{"formula": "C-substituted Pca2₁ ZrO₂, 3.12% of cation sites", "case": "zero external stress, one special quasi-random Zr₃₁CO₆₄ cell, domain-wall-free switching with interchange of the spacer and polar layers", "xc": "DFT (r2SCAN)", "remark": "not checked against measurements", "switching barrier [meV per formula unit]": 66.2, "energy of the reversed state relative to the start, with the dopants left in place [meV per formula unit]": 52.9, "spontaneous polarization (half the charge switched along c) [μC/cm²]": 44.5}
{"formula": "Y-doped polar orthorhombic Hf₀.₅Zr₀.₅O₂ (Pca2₁) with Y on 6.25% of cation sites and charge-compensating vacancies on 1.56% of O sites", "case": "(111) film, +1% biaxial strain, Hf₁₅Zr₁₅Y₂O₆₃ SQS cell, homogeneous polarization switching via the tetragonal phase", "xc": "HSE06 on r2SCAN+rVV10 geometries", "remark": "not checked against measurements", "switching barrier [meV per formula unit]": 43.4}